We ran r²SCAN+rVV10 on a C atom (in C5H13InNO; bonded to 2 H and 2 C) of the adsorbed product of the step O-InMe(dmp)* + H2O → O-In(OH)(dmp)* + CH4 (earlier: InMe2(dmp) binds at O-H and loses Me as CH4; dmp = 3-dimethylaminopropyl) on hydroxylated wurtzite ZnO(0001), with 5.6 bridging OH per nm² (coverage 0.92 per nm²) (remark: the slab has an unscreened polarization field; the product may have lower forms) and found that its minimum C–H bond length is 1.09 angstrom, its max. C-H bond distance is 1.10 angstrom, its minimum C–C bond length is 1.52 angstrom, its C-C bond length (max) is 1.53 angstrom and its perpendicular height above the outermost heavy atom of the adsorbate-free substrate is 4.4 angstrom.
When a C atom (in C7H12HfNO; bonded to 3 H and N; one of 2 alike) of the adsorbed product of the step O-Hf(C5H5)(NMe2)2* + H2O → O-Hf(C5H5)(NMe2)(OH)* + HNMe2 (earlier: HfCp(NMe2)3 binds at O-H and loses NMe2 as HNMe2) on amorphous HfO2 with 6.7 OH per nm² (coverage 0.84 per nm²) is calculated with r²SCAN+rVV10 (remark: one small patch, and a learned potential made the glass; the product may have lower forms), the minimum C–H bond length is 1.09 angstrom, the max. C-H bond distance is 1.10 angstrom, the interatomic distance between bonded C and N atoms is 1.44 angstrom and the perpendicular height above the outermost heavy atom of the adsorbate-free substrate is 3.0 angstrom.